DFT results

monoclinic B₁₂H₁₂Na₂ was studied in DFT-r2SCAN, where its ν of the strongest IR band equals 2578 cm-1, its IIR of the strongest band equals 874 km/mol, its infrared intensity sum equals 4310 km/mol and its maximum polar-mode LO frequency ωLO equals 2593 cm-1. Within r²SCAN+U, CoCO3 (Pnma) (at 300 K) is found to have a phonon frequency at 50% of cumulative κ_lat (grain size 100 nm) of 103 cm-1 and a phonon frequency at 90% of cumulative κ_lat (grain size 100 nm) of 224 cm-1. Within r²SCAN + SOC, Pd₃S₈V₂ (P3̄m1) (remark: The undoped crystal's own electrons and holes change the coefficient by 10 μV/K or more up to 10¹⁹ per cm³ at 900 K, and the second set's often at heavier doping and lower temperature too. Those values hang on the gap, and on giving electrons and holes the same relaxation time. r2SCAN usually makes a gap too narrow. HSE06 gives these bands a gap of 1.71 eV) is found to have an intrinsic conductivity normalised by the relaxation time τ at 600 K of 0.00067 ×10¹⁸ per Ω m s and an intrinsic conductivity normalised by the relaxation time τ at 900 K of 0.029 ×10¹⁸ per Ω m s. Within r²SCAN+rVV10, Sc2SbTe (P63/mmc) is found to have an rms thermal displacement of Sc atoms parallel to c at 298 K of 0.088 Å, a Sc RMS displacement ⊥ c at 298 K of 0.098 Å, an rms thermal displacement of Sb atoms parallel to c at 298 K of 0.088 Å, a Sb RMS displacement ⊥ c at 298 K of 0.084 Å, an rms thermal displacement of Te atoms parallel to c at 298 K of 0.083 Å and a Te RMS displacement ⊥ c at 298 K of 0.084 Å. Within r²SCAN+rVV10, CaFS₂Sn (P4/nmm) (at 300 K) is found to have a median velocity of phonons carrying heat along the worst-conducting direction of 1.6 km/s and a median lifetime of heat-carrying phonons along the direction of lowest thermal conductivity of 61 ps. Bi₆O₂₀P₄Sr (P1̄) was studied in DFT-HSE06, where its electronic dielectric constant equals 3.99, its optical refractive index equals 2.00, its optical birefringence equals 0.057, its below-bandgap Fresnel reflectance equals 0.111 and its electronic polarizability volume equals 50.8 Å³ per formula unit. FeO₆SbZn₂ (R3) (at 300 K) was studied in r²SCAN+U, where its frequency ω at which the normalized cumulative κL reaches 50% equals 63 cm-1 and its frequency ω at which the normalized cumulative κL reaches 90% equals 186 cm-1. Free holes in CsMo₂O₈Y (P2/c) was studied in HSE06 + SOC, where its Seebeck coefficient at 600 K and a carrier concentration of 1e+18 cm⁻³ equals 797 uV/K, its Seebeck coefficient at 600 K and a carrier concentration of 1e+19 cm⁻³ equals 599 uV/K, its Seebeck coefficient at 600 K and a carrier concentration of 1e+20 cm⁻³ equals 400 uV/K and its Seebeck coefficient at 600 K and a carrier concentration of 1e+21 cm⁻³ equals 200 uV/K. BiLaNi (F4̄3m) was studied in DFT-r2SCAN (remark: signs depend on the cell's orientation), where its r41^el equals 3.98 pm/V. AsFeMg₂O₆ (R3) (at 300 K) was studied in r²SCAN+U, where its phonon frequency at 50% of cumulative κ_lat (grain size 100 nm) equals 122 cm-1 and its phonon frequency at 90% of cumulative κ_lat (grain size 100 nm) equals 246 cm-1. Free holes in CLaO (C2/m) was studied in r²SCAN + SOC, where its Seebeck coefficient at 900 K and a carrier concentration of 1e+18 cm⁻³ equals 795 uV/K, its Seebeck coefficient at 900 K and a carrier concentration of 1e+19 cm⁻³ equals 597 uV/K, its Seebeck coefficient at 900 K and a carrier concentration of 1e+20 cm⁻³ equals 399 uV/K and its Seebeck coefficient at 900 K and a carrier concentration of 1e+21 cm⁻³ equals 205 uV/K. Free holes in I-Cu₂Se₄W was studied in r²SCAN + SOC (remark: The undoped crystal's own electrons and holes change the coefficient by 10 μV/K or more up to 10¹⁸ per cm³ at 900 K, and the second set's often at heavier doping and lower temperature too. Those values hang on the gap, and on giving electrons and holes the same relaxation time. r2SCAN usually makes a gap too narrow. HSE06 gives these bands a gap of 1.89 eV), where its (PF/τ)_max (300 K) equals 14 ×10¹⁰ W/(m K² s), its (PF/τ)_max (600 K) equals 33 ×10¹⁰ W/(m K² s) and its (PF/τ)_max (900 K) equals 48 ×10¹⁰ W/(m K² s). Conduction-band electrons in α-B₃LaO₆ was studied in r²SCAN + SOC (remark: The electrons are so heavy that they may hop rather than move in bands, which the calculation assumes), where its Seebeck coefficient at 600 K and a carrier concentration of 1e+18 cm⁻³ equals -912 uV/K, its Seebeck coefficient at 600 K and a carrier concentration of 1e+19 cm⁻³ equals -714 uV/K, its Seebeck coefficient at 600 K and a carrier concentration of 1e+20 cm⁻³ equals -516 uV/K and its Seebeck coefficient at 600 K and a carrier concentration of 1e+21 cm⁻³ equals -317 uV/K. Within DFT-r2SCAN, CaAg6F12 (P1) is found to have a silver phonon band centre of 119 cm-1, a calcium phonon band centre of 235 cm-1 and a fluorine phonon band centre of 229 cm-1. Within DFT-r2SCAN, CaCu₃O₄ (Pm3̄n) is found to have a slope of ω(P) for the highest-energy phonon of 4.5 cm-1/GPa, a mode Grüneisen parameter γ of the highest optical phonon of 1.38, a min. Grüneisen γ (modes ≥ 50 cm-1) of 0.12 and a bulk modulus B of 168 GPa. Within DFT-r2SCAN, Ag₂O₃ (Fdd2) (remark: without LO-TO splitting) is found to have an ω_max(Γ) of 578 cm-1.